Simulation summary

Formula, Space group, Method, Heat of formation [eV/atom]
monoclinic Ru₂Mo₂VTi₃N₄, No. 5, r²SCAN, -0.7